Calculated properties

cubic neptunium monosulfide (Fm-3m) was studied in PBEsol, where its bulk modulus equals 114 GPa.